Computed values

| compound | symmetry | theory | remark | result |
|---|---|---|---|---|
| PdPt₁₂In₃ | P4/mmm | r2SCAN meta-GGA | - | elastic constant (C11) 284 GPa; elastic constant (C12) 194 GPa; elastic constant (C13) 197 GPa; elastic constant (C33) 290 GPa; elastic constant (C44) 74.9 GPa; elastic constant (C66) 74.7 GPa |
| Sn₂(BF₄)F₃ | Pnma | r2SCAN+rVV10 | - | elastic constant (C44) 2.4 GPa; elastic constant (C55) 11.0 GPa; elastic constant (C66) 4.5 GPa |
| Bi₂Cu(SeO₃)₄ | P2₁/c | r2SCAN meta-GGA | - | elastic constant (C46) -11.8 GPa |
| GaRhO3 | R-3 | r2SCAN meta-GGA | - | elastic constant (C15) 44.5 GPa |
| K2AgPS4 | P-1 | r2SCAN+rVV10 | - | elastic constant (C45) 2.1 GPa; elastic constant (C46) -2.5 GPa; elastic constant (C56) 1.0 GPa |
| TeSe₂ | C2 | r2SCAN+rVV10 | - | elastic constant (C46) -12.0 GPa |
| La₈PtGe₅ | I4̄ | r2SCAN meta-GGA | - | elastic constant (C11) 102 GPa; elastic constant (C12) 33.1 GPa; elastic constant (C13) 28.3 GPa; elastic constant (C33) 88.3 GPa; elastic constant (C44) 19.4 GPa; elastic constant (C66) 23.5 GPa |
| Sr₂Sn(OH)₈ | P2₁/c | r2SCAN meta-GGA | - | elastic constant (C44) 37.5 GPa; elastic constant (C55) 27.9 GPa; elastic constant (C66) 34.2 GPa; elastic constant (C15) 1.9 GPa; elastic constant (C25) 2.2 GPa; elastic constant (C35) 7.9 GPa |
| C₉H₆EuN₃O₇ | P1̄ | r2SCAN+rVV10 | - | elastic constant (C24) -18.6 GPa; elastic constant (C25) 1.1 GPa; elastic constant (C26) -8.5 GPa; elastic constant (C34) -11.0 GPa; elastic constant (C35) 12.5 GPa; elastic constant (C36) -0.3 GPa |
| PbSe₃ | Pnma | r2SCAN+rVV10 | - | elastic constant (C44) 17.3 GPa; elastic constant (C55) 3.5 GPa; elastic constant (C66) 12.8 GPa |
| MoIr₂ | Pnma | r2SCAN meta-GGA | - | elastic constant (C44) 195 GPa; elastic constant (C55) 194 GPa; elastic constant (C66) 203 GPa |
| Pd₄Cu₃ | C2/m | r2SCAN meta-GGA | elastically unstable | elastic constant (C11) 243 GPa; elastic constant (C12) 113 GPa; elastic constant (C13) 152 GPa; elastic constant (C22) 276 GPa; elastic constant (C23) 92.8 GPa; elastic constant (C33) 273 GPa |
| Ba₂Cu₃ | R3̄m | r2SCAN meta-GGA | - | elastic constant (C11) 50.4 GPa; elastic constant (C12) 21.6 GPa; elastic constant (C13) 22.5 GPa; elastic constant (C33) 43.3 GPa; elastic constant (C44) 17.5 GPa; elastic constant (C14) -5.4 GPa |
| CaNiSb | Pnma | r2SCAN meta-GGA | - | elastic constant (C11) 121 GPa; elastic constant (C12) 38.1 GPa; elastic constant (C13) 49.6 GPa; elastic constant (C22) 154 GPa; elastic constant (C23) 60.2 GPa; elastic constant (C33) 125 GPa |
| YCrF₅ | P2₁/c | r2SCAN+U | - | elastic constant (C11) 63.7 GPa; elastic constant (C12) 25.2 GPa; elastic constant (C13) 12.2 GPa; elastic constant (C22) 27.4 GPa; elastic constant (C23) 8.7 GPa; elastic constant (C33) 71.8 GPa |
| MgCd₂Se₃ | Imm2 | r2SCAN+rVV10 | - | elastic constant (C11) 78.6 GPa; elastic constant (C12) 33.0 GPa; elastic constant (C13) 47.2 GPa; elastic constant (C22) 78.0 GPa; elastic constant (C23) 46.8 GPa; elastic constant (C33) 63.5 GPa |